compound	case	theory	remark	result
melt-quenched amorphous InGaZnO₄ (quench rate 270 K/ps)	O atom (bonded to 1 In, 1 Ga and 1 Zn; 2.85 Å from the defect) at an O vacancy holding one H (charge +1; as H on metal; the missing O was bonded to 2 In and 2 Zn; nearest metals Zn at 1.7 Å, Zn at 2.0 Å, In at 2.1 Å, In at 3.0 Å and In at 3.5 Å)	DFT-r2SCAN	such values missed their lab check; a learned potential made the glass	¹⁷O quadrupolar coupling constant C_Q 5.04 MHz; electric field gradient asymmetry parameter 0.61
densified glassy SiO₂	reaction Si-O + HF → Si-F + H-O of one molecule with one Si-O bond, one representative site, d(Si–O) = 1.63 Å, ∠Si–O–Si = 131°, attacked Si bound to 4 O, leaving O to 2 Si	r2SCAN on r2SCAN+rVV10 geometries	barely checked against measurements; the glass is a bond-switching model; probably about 0.2 eV too low, to judge by coupled cluster on molecules; the highest of 2 saddles	E(TS) − E(free molecule) − E(empty glass) 1.19 eV; E_act with respect to the molecule's most favorable state next to the bond 1.43 eV
adsorbed PCl₃ on the hydroxylated (1̄11) surface of monoclinic HfO₂, with 2.3 terminal and 2.3 bridging OH groups per nm²	intact molecule, surface coverage 0.76 nm^-2	rev-vdW-DF2//r2SCAN+rVV10	not checked against measurements; at best metastable, as a reacted form is lower in r2SCAN+rVV10	adsorption energy, negative when adsorption is favourable -0.75 eV